First-principles data

Hf3Cu2Ag [Cmm2] was studied in r²SCAN, where its average distance between Ag and its 9 nearest neighbours equals 2.795 Å.